Within WC, Ir₂BiSbP₂ in P2₁ (remark: doubtful: it includes the strain energy of another functional's geometry) is found to have an alloy formation enthalpy from the P21/c parent compounds IrSbP and IrBiP of 8.884 meV atom⁻¹.